First-principles data

| crystal | symmetry | system | theory | result |
|---|---|---|---|---|
| monoclinic Pd1 Si4 Ti3 | Pm, no. 6 | Bi_{Si} center (site 4 of 4), 6.25% Bi-doped | DFT (PBEsol) | density of states within about 0.4 eV of the Fermi level 0.528 states/eV per atom |
| monoclinic Nb1 S3 Se1 Sn1 | Cm, no. 8 | Sb_{S} center (site 5 of 6), substitution level 1/18 | rVV10 | density of states within about 0.4 eV of the Fermi level 0.279 states/eV per atom |
| WAsI | Pm | - | r2SCAN+D3(BJ) | density of states within about 0.4 eV of the Fermi level 0.444 states/eV per atom |
| HfZr2CN2 | Imm2 | - | DFT (PBE) | density of states within about 0.4 eV of the Fermi level 0.279 states/eV per atom |
| InGaSb2 | Cm | neutral Sb vacancy (next to 4 In and 2 Sb), 32-atom cell | DFT (PBE) | density of states within about 0.4 eV of the Fermi level 0.428 states/eV per atom |
| Ti2TaRu3 | P4/mmm | neutral Ru-on-Ti antisite, 24-atom cell | DFT (LDA) | density of states within about 0.4 eV of the Fermi level 0.698 states/eV per atom |
| LuCu5 | I-4m2 | Zr substituting for Lu, under -2% of biaxial strain in the (001) plane, 1 in 4 | DFT (PBEsol) | density of states within about 0.4 eV of the Fermi level 0.458 states/eV per atom |
| orthorhombic Pt1 Ru3 | Pmm2, no. 25 | - | DFT (r2SCAN) | density of states within about 0.4 eV of the Fermi level 1.060 states/eV per atom |
| tetragonal Fe2 Ni3 Pt3 | P4mm, no. 99 | - | DFT (r2SCAN) | density of states within about 0.4 eV of the Fermi level 0.656 states/eV per atom; spin polarisation near the Fermi level -51.63 %; largest spin moment on one atom 3.354 μB |
| rock-salt HfN | Fm-3m, no. 225 | - | DFT (r2SCAN) | density of states within about 0.4 eV of the Fermi level 0.273 states/eV per atom |
| tetragonal Cr2 Cu1 S4 | I4_1/amd, no. 141 | neutral O_{i} center, simulation box of 28 atoms | DFT (PBEsol) | density of states within about 0.4 eV of the Fermi level 0.381 states/eV per atom; spin polarisation near the Fermi level 71.22 %; net spin moment of the cell 19.99 μB; largest spin moment on one atom 2.430 μB |
| orthorhombic Ge2 Ni1 Pt1(100) surface | Pmn2_1, no. 31 | 5.4 Å thick film | DFT (r2SCAN) | density of states within about 0.4 eV of the Fermi level 0.500 states/eV per atom |
| tetragonal Ag1 Mg2 Pt1 | P4/mmm, no. 123 | - | DFT (PBEsol) | density of states within about 0.4 eV of the Fermi level 0.317 states/eV per atom |
| CuNi3 | Pm-3m | - | DFT (PBE) | density of states within about 0.4 eV of the Fermi level 1.284 states/eV per atom; spin polarisation near the Fermi level -45.41 %; largest spin moment on one atom 0.472 μB |
| orthorhombic Pt1 Ru5 | Pmmn, no. 59 | Ni_{Ru} center (next to 1 Pt and 11 Ru), 10% Ni-doped | DFT (PBEsol) | density of states within about 0.4 eV of the Fermi level 1.028 states/eV per atom |
| tetragonal Co1 Ni1 Si4 | P4/mmm, no. 123 | neutral V_{Si} center, simulation box of 24 atoms | DFT (LDA) | density of states within about 0.4 eV of the Fermi level 0.314 states/eV per atom |
| orthorhombic Mn2 P2 Pt1 Ru1 | Pmn2_1, no. 31 | - | DFT (PBEsol) | density of states within about 0.4 eV of the Fermi level 0.445 states/eV per atom; spin polarisation near the Fermi level -21.93 %; largest spin moment on one atom 2.934 μB |
| orthorhombic B2 C4 Li1 | Amm2, no. 38 | neutral B_{Li} center, simulation box of 28 atoms | DFT (PBEsol) | density of states within about 0.4 eV of the Fermi level 0.117 states/eV per atom |
| tetragonal Co1 Fe2 Ni1 | P4/mmm, no. 123 | - | DFT (PBEsol) | density of states within about 0.4 eV of the Fermi level 1.085 states/eV per atom; spin polarisation near the Fermi level -68.89 %; largest spin moment on one atom 2.671 μB |
| rhombohedral Pd4 Y3 | R-3, no. 148 | Au_{Pd} center (site 2 of 3), substitution level 1/16 | DFT (r2SCAN) | density of states within about 0.4 eV of the Fermi level 0.521 states/eV per atom |
| rhombohedral C2 Hf1 Zr1 | R-3m, no. 166 | - | revPBE | density of states within about 0.4 eV of the Fermi level 0.138 states/eV per atom |
| Si9C | R3m | - | DFT (PBE) | density of states within about 0.4 eV of the Fermi level 0.074 states/eV per atom |
| Nb2InC MAX phase | P63/mmc | - | DFT (PBE) | density of states within about 0.4 eV of the Fermi level 0.452 states/eV per atom |
| A15 Cr3Si | - | - | PW91 | density of states within about 0.4 eV of the Fermi level 0.717 states/eV per atom |
| monoclinic C3 Nb1 Ta3 | Cm, no. 8 | - | DFT (PBE) | density of states within about 0.4 eV of the Fermi level 0.317 states/eV per atom |
| FeB-type TiSi | Pnma, no. 62 | Bi_{Si} center, 12.5% Bi-doped | DFT (PBEsol) | density of states within about 0.4 eV of the Fermi level 0.455 states/eV per atom |
| monoclinic C1 Ge2 Si4 | Cm, no. 8 | Ga_{Ge} center (next to 2 Ge and 2 Si), 25% Ga-doped | PBE+D3(BJ) | density of states within about 0.4 eV of the Fermi level 0.119 states/eV per atom |
| tetragonal Co1 Li1 O2 | P4/mmm, no. 123 | F_{O} center (next to 2 Co and 4 Li), 25% F-doped | optB88-vdW | density of states within about 0.4 eV of the Fermi level 0.820 states/eV per atom; spin polarisation near the Fermi level -50.91 %; net spin moment of the cell 4.516 μB; largest spin moment on one atom 1.942 μB |
| VNbC2 | P-6m2 | neutral Nb vacancy, 36-atom cell | DFT (PBE) | density of states within about 0.4 eV of the Fermi level 0.664 states/eV per atom; spin polarisation near the Fermi level 2.17 %; net spin moment of the cell 1.532 μB; largest spin moment on one atom 0.384 μB |
| tetragonal Ca1 Mn1 Si1 | P4/nmm, no. 129 | neutral V_{Si} center, simulation box of 24 atoms | vdW-DF2 | density of states within about 0.4 eV of the Fermi level 0.814 states/eV per atom; spin polarisation near the Fermi level -19.80 %; net spin moment of the cell 16.53 μB; largest spin moment on one atom 2.623 μB |
| ZrTi4N5 | C2/m | - | revTPSS | density of states within about 0.4 eV of the Fermi level 0.409 states/eV per atom |
| trigonal Cu2 Fe1 S1 Se2 | P3m1, no. 156 | neutral V_{Cu} center (next to 3 S), simulation box of 36 atoms | DFT (PBEsol) | density of states within about 0.4 eV of the Fermi level 0.562 states/eV per atom; spin polarisation near the Fermi level -12.68 %; net spin moment of the cell 10.66 μB; largest spin moment on one atom 2.550 μB |